Computed values

polar orthorhombic (Pca21) ZrO2 with Ca on 6.25% of the cation sites and compensating vacancies on 3.12% of the O sites, clamped to the polar phase's (001) plane at -2% biaxial strain, in its own lowest orientation, one quasi-random Zr30Ca2O62 cell / r2SCAN (remark: not checked against measurements; the monoclinic phase is strongly distorted) / total energy minus that of the monoclinic film: -4.8 meV per formula unit